With PET-MAD-S 1.6+D3(BJ) (machine-learned potential), we obtain for Sn3S5Se (space group Cm) a mean atomic volume of 23 Å³/atom.
Calculations on the (11-20) surface of ferroelectric LiNbO3 (space group R3c) (10.3 Å film) with HSE06@PBE yield an ionization potential of 8.1 eV.
With r²SCAN, we obtain for a Ge$_{Al}$ center in ordered Rb$_{0.5}$K$_{0.5}$AlF$_4$ (space group Cmmm, no. 65) (on 1 of 4 sublattice sites) a total spin moment per cell of 1 Bohr magnetons and a largest single-site spin moment (m$_{max}$) of 0.241 Bohr magnetons.
Calculations on Te substituting for S (site 2 of 3) in NbMoS3Se (space group P3m1) (1 in 12) with GFN1-xTB (tight binding) yield a density of states N(E) averaged over approximately E$_F$ ± 0.4 eV of 0.559 states/eV per atom.
Calculations on a 2D sheet of GaS (gallium sulfide) (space group R$\bar{3}$m, no. 166) (1-layer-thick film) with r2SCAN+D3(BJ) yield an ionization potential of 6.6 eV. When GaS (P63/mmc) is measured, the ionisation energy is 6.5 eV.
Calculations on a Sn$_{P}$ center (next to 1 Ga and 3 In) in ordered In$_{0.5}$Ga$_{0.5}$P$_{0.5}$As$_{0.5}$ (space group R3m, no. 160) (on 1 of 8 sublattice sites) with RPBE (remark: doubtful: the moment doesn't fit the electron count, so bands are partly filled on this k-mesh) yield a total spin moment per cell of 0.630 Bohr magnetons and a largest single-site spin moment (m$_{max}$) of 0.093 Bohr magnetons.
Calculations on a V$_{Ti}^{0}$ center in TiNbSi$_4$ (titanium niobium silicide) (space group F222, no. 22) (36-atom supercell, referenced to the pure elements) with GGA-PBE (remark: doubtful: it includes the strain energy of another functional's geometry) yield a defect formation enthalpy ΔH$_f$ of 3.9 eV.
With SevenNet-0 (machine-learned potential), we obtain for Sn$_2$GeSeTe$_2$ (space group P2$_1$/m, no. 11) a lowest zone-centre optic mode frequency (negative when imaginary) of -44.66 cm-1.